Simulation summary

Task: estimate the r2SCAN result for La2Zn3In3 [Pmmm].
Answer: shortest Zn–In distance 3.11 Å and shortest La–Zn distance 3.20 Å

Task: estimate the r2SCAN result for TiNb₂B₆ (titanium niobium boride) [P6/mmm].
Answer: shortest B–B bond length 1.76 Å, shortest Ti–B distance 2.41 Å and shortest Nb–B distance 2.43 Å

Q: What does r2SCAN give for KSi₂O₄(OH) (potassium hydrogen disilicate) [C2/m]?
A: The shortest H–O distance is 1.09 Å, the shortest Si–O distance is 1.58 Å and the shortest K–O distance is 2.66 Å.

Task: estimate the r2SCAN result for La₆In₂Sb (lanthanum indium antimonide) [P6̄2m].
Answer: shortest La–In distance 3.29 Å and shortest La–Sb distance 3.30 Å

Task: estimate the r2SCAN result for Rh₄Zr₃Ge₂Si₂ [Immm].
Answer: shortest Rh–Si distance 2.43 Å, shortest Rh–Ge distance 2.45 Å, shortest Zr–Ge distance 2.83 Å and shortest Zr–Si distance 2.85 Å

Q: What does r2SCAN give for the Sc-Zr-Pt compound ScZr₂Pt₂ [P4/mbm]?
A: The shortest Zr–Pt distance is 2.75 Å and the shortest Sc–Pt distance is 2.96 Å.

Q: What does r2SCAN+U give for Ba₂NiNbO₆ (barium nickel niobium oxide) [Fm3̄m]?
A: The shortest Nb–O distance is 1.99 Å, the shortest Ni–O distance is 2.04 Å and the shortest Ba–O distance is 2.85 Å.

Q: What does r2SCAN+rVV10 give for MoCdPoO₆ [P4̄2₁m]?
A: The shortest Mo–O distance is 1.73 Å, the shortest Po–O distance is 2.01 Å and the shortest Cd–O distance is 2.23 Å.